First-principles data

Crystal; System; Theory; Remark; ΔEB(As 3d) relative to the perfect crystal (initial state, mean of 9 atoms 4.0 Å from the defect centre) [eV]; ΔEB(As 3d) relative to the perfect crystal (initial state, mean of 3 atoms 4.1 Å from the defect centre) [eV]
ZB GaAs; Cl incorporated on the As sublattice (Cl_As), charge +2; DFT-r2SCAN; "such values missed their lab check; one k-point can split like atoms by about 0.3 eV"; 0.53; 0.54